Relaxed structures from a DFT study of the aqueous cleavage of the Si-N bond of SiF3-NHSiH3 (a cluster model of silicon nitride) by water (helped by H3PO4); 3 further explicit waters

They can include metastable forms and fragments. Learned potentials proposed many of the starting structures.

An intermediate (3 F, 15 H, 1 N, 8 O, 1 P and 2 Si atoms, singlet), relaxed in B3LYP-D4 in a continuum of water:
30
pbc="F F F"
F -0.307 0.181 2.253
Si 1.19 0.137 1.57
F 1.7 1.637 1.124
F 1.896 0.342 3.083
N 2.025 -1.316 1.251
Si 1.917 -2.37 -0.123
O -2.994 1.936 0.282
O 0.379 -0.033 -0.051
P -0.069 0.744 -1.283
O -0.76 2.078 -0.894
O 1.103 1.106 -2.229
O -1.002 -0.147 -2.129
O 3.106 2.32 -1.218
O -2.782 -0.585 1.305
O -2.267 -1.958 -0.966
H -1.926 -0.438 1.753
H 2.323 -1.72 -1.392
H 2.855 -3.491 0.144
H 0.561 -2.944 -0.314
H -1.682 2.019 -0.412
H -3.725 2 -0.352
H 2.65 -1.627 1.994
H 2.883 2.287 -0.269
H 1.903 1.63 -1.845
H 3.144 3.265 -1.439
H -1.655 -2.685 -0.761
H -3.389 -0.913 1.987
H -3.049 1.023 0.663
H -1.525 -0.924 -1.641
H -2.502 -1.555 -0.09
